DFT results

Calculations on a Zn atom (bonded to 4 O; 3.81 Å from the defect) at interstitial H (charge -1; as H on metal; nearest metals Zn at 1.6 Å, In at 2.5 Å, Zn at 2.7 Å, Zn at 3.0 Å and In at 3.1 Å) in amorphous InGaZnO4 with a low mass density of 4.75 g cm⁻³ with r²SCAN (remark: not checked against measurements; a learned potential made the glass; usually not the lowest form at this charge; includes a lasting rearrangement of the glass; without the cell's charged background, about 0.2 eV higher per unit of positive charge; with the core hole its sign may differ) yield an initial-state Zn 1s core-level binding energy shift relative to the Zn average in the defect-free film of -0.31 eV and an initial-state Zn 1s core-level shift (CLS) from the same atom's binding energy in the pristine structure of 0.04 eV.